First-principles data

We ran SCAN on CrCuHfSe4 [P2/m, no. 10] (ε_[001] = +2%, uniaxial) and found that its volume per atom is 20.7 Å³/atom.

We ran DFT-PBEsol on As2Cl2CrZn3 [Cmm2, no. 35] ([010], [001] shear strain component = +6.75%) and found that its average distance from each atom to its closest neighbor is 2.426 Å, its shortest center-to-vertex distance in the Cr coordination polyhedron is 2.438 Å and its maximum first-shell bond length around chromium is 2.824 Å.